Calculated properties

formula, symmetry, system, theory, remark, result
hcp Cd, -, -, DFT (PBEsol), -, "density of states within about 0.2 eV of the Fermi level 0.218 states/eV per atom; mean Fermi velocity 14.28 10⁵ m/s; Drude plasma energy (mean over directions) 8.044 eV; Drude plasma energy (in the basal plane) 7.816 eV; Drude plasma energy (along c) 8.483 eV; resistivity times mean free path, ρλ (mean over directions) 11.96 10⁻¹⁶ Ω m²"
SrMn2Sb2, P-3m1, "(0001) biaxial strain, ε = -2%", HSE06 hybrid DFT, not the ground state; doubtful: it relaxed to a cell whose proportions differ from the given one's by over 8%, "density of states within about 0.2 eV of the Fermi level 0.048 states/eV per atom; spin polarisation near the Fermi level -47.61 %; largest spin moment on one atom 4.668 μB; energy relative to the unstrained cell 7.221 meV/atom; mean in-plane stress, positive in tension -2.035 GPa"
Sc2TiAl, Fm-3m, -, DFT-LDA, -, density of states within about 0.2 eV of the Fermi level 1.240 states/eV per atom; mean Fermi velocity 2.395 10⁵ m/s; spin polarisation near the Fermi level 41.67 %; largest spin moment on one atom 1.336 μB
HfPbS3Te, P3m1, -, r2SCAN+rVV10, -, density of states within about 0.2 eV of the Fermi level 0.374 states/eV per atom
PdTe2, Pnnm, -, optB88-vdW, -, density of states within about 0.2 eV of the Fermi level 0.555 states/eV per atom
Mo3Zn, Pm-3n, -, WC, "doubtful: the average over energy may be far from the value at the Fermi level itself, and can even change the other way", density of states within about 0.2 eV of the Fermi level 0.665 states/eV per atom
Ti2AuC, R3m, -, r2SCAN+SOC, -, density of states within about 0.2 eV of the Fermi level 0.980 states/eV per atom; mean Fermi velocity 1.740 10⁵ m/s
CuO, P42/mmc, "+2.4% [001] uniaxial strain, lateral dimensions fixed", HSE06 hybrid DFT, -, density of states within about 0.2 eV of the Fermi level 0.386 states/eV per atom; mean Fermi velocity 3.890 10⁵ m/s
MoCo2, Cmcm, pressurized to 20 GPa, DFT (PBEsol), -, density of states within about 0.2 eV of the Fermi level 1.022 states/eV per atom
Ru6GeSi2, P-6, -, rSCAN, -, density of states within about 0.2 eV of the Fermi level 0.666 states/eV per atom
A15 Mo3Pt, Pm-3n, -, DFT-LDA, "doubtful: the average over energy may be far from the value at the Fermi level itself, and can even change the other way", density of states within about 0.2 eV of the Fermi level 0.986 states/eV per atom
VWTaRu, F-43m, -, DFT (PBEsol), -, density of states within about 0.2 eV of the Fermi level 0.789 states/eV per atom; shear modulus (Hill average) 111.8 GPa; Young's modulus (Hill average) 294.4 GPa; elastic constant C11 440.7 GPa; elastic constant C12 179.6 GPa; elastic constant C44 100.9 GPa